{"compound": "Ta₃Pd", "space_group": "Cmmm", "system": "(100)-oriented surface, d_slab = 8.6 Å", "method": "HSE12s", "computed bandgap energy [eV]": 0.00}
{"compound": "ordered MoGe₀.₅Si₁.₅", "space_group": "P4mm", "method": "hybrid DFT (HSE06)", "computed bandgap energy [eV]": 0.00}
{"compound": "Ni₂B", "space_group": "Pnma", "method": "EV93", "computed bandgap energy [eV]": 0.00, "observed": "Ni2B (I4/mcm): band gap = 0 eV (metallic, no gap)"}
{"compound": "LaPtPdIn", "space_group": "R3m", "system": "(112̄0)-oriented surface, d_slab = 9.2 Å", "method": "hybrid DFT (HSE06)", "computed bandgap energy [eV]": 0.00}
{"compound": "Ta₅Mo₂", "system": "(0001)-cut slab, t_film ≈ 13 Å, surface ∥ parent {111}_cubic, outermost Ta → V", "method": "vdW-DF-C09", "computed bandgap energy [eV]": 0.00}
{"compound": "ZrNiGe half-Heusler", "method": "DFT (r2SCAN)", "computed bandgap energy [eV]": 0.81}
{"compound": "Co₃NiMn₄", "space_group": "Im3̄m", "method": "PBEsol+DMFT", "computed bandgap energy [eV]": 0.00}
{"compound": "Ba₆Mg₅Ag", "space_group": "Cmmm", "system": "(100)-oriented surface, d_slab = 9.0 Å", "method": "hybrid DFT (HSE06)", "computed bandgap energy [eV]": 0.00}
{"compound": "NaAuC2", "space_group": "P4/mmm", "system": "(110) surface, 7.9 Å film", "method": "DFT (LDA)", "computed bandgap energy [eV]": 1.19}
{"compound": "Sr₂Nb₂O₇", "space_group": "C2/m", "system": "(110)-oriented surface, d_slab = 16.9 Å", "method": "r²SCAN+D3(BJ)", "computed bandgap energy [eV]": 4.38, "observed": "bulk Sr2Nb2O7 (phase not stated): band gap = 3.9 eV (indirect, with tail to 3.4 eV, photoelectrolysis quantum efficiency)"}
{"compound": "ZnSiO3", "space_group": "Pnma", "system": "(100) surface, 9.8 Å film", "method": "DFT-PBEsol", "computed bandgap energy [eV]": 2.62}
{"compound": "Pd₆Sn₂Si", "space_group": "P6̄2m", "method": "hybrid DFT (HSE06)", "computed bandgap energy [eV]": 0.00}
{"compound": "Rb₂NbO₃F", "system": "(100)-cut slab, thickness ~10 Å, Cs replacing the outermost Rb atoms", "method": "HSEsol", "computed bandgap energy [eV]": 1.74}
{"compound": "AgBiF4", "space_group": "I41md", "method": "HISS+SOC", "computed bandgap energy [eV]": 4.52}
{"compound": "Ti₂Mo₂N₃", "space_group": "I4/mmm", "system": "(100)-oriented surface, d_slab = 4.2 Å", "method": "DFT (r2SCAN)", "computed bandgap energy [eV]": 0.00}
{"compound": "Cd₄Zn₃HgSe₄Te₄", "space_group": "Cm", "method": "hybrid DFT (HSE06)", "computed bandgap energy [eV]": 0.65}
{"compound": "NiCu₄Al₂", "space_group": "R3m", "method": "hybrid DFT (HSE06)", "computed bandgap energy [eV]": 0.00}
{"compound": "Rh₃Cu₇", "space_group": "C2/m", "system": "(110)-oriented surface, d_slab = 7.0 Å", "method": "r²SCAN+D3(BJ)-ATM", "computed bandgap energy [eV]": 0.00}
{"compound": "InGa₄As₄Sb", "space_group": "Imm2", "system": "(100)-oriented surface, d_slab = 8.3 Å", "method": "hybrid DFT (HSE06)", "computed bandgap energy [eV]": 1.34}
{"compound": "ZrPtSi₂", "space_group": "Cmcm", "system": "(001)-oriented surface, d_slab = 9.8 Å", "method": "HISS", "computed bandgap energy [eV]": 0.00}
{"compound": "Cs₂Ga₂As₂O", "system": "(110)-cut slab, thickness: approx. 8 Å, indexing: ordered cell, substitution: Rb for outermost Cs", "method": "HISS", "computed bandgap energy [eV]": 2.14}
{"compound": "Ti₂HgBr₄", "space_group": "C2/m", "system": "(010)-oriented surface, d_slab = 8.6 Å", "method": "HISS", "computed bandgap energy [eV]": 1.27}
{"compound": "SnAs", "space_group": "P6₃/mmc", "system": "(101̄0)-oriented surface, d_slab = 13.7 Å", "method": "r²SCAN+D3(BJ)", "computed bandgap energy [eV]": 0.00}
{"compound": "ordered Sn₀.₅Ge₀.₅O₂", "space_group": "C2/m", "system": "(001)-oriented surface, d_slab = 7.4 Å", "method": "DFT (r2SCAN)", "computed bandgap energy [eV]": 3.09}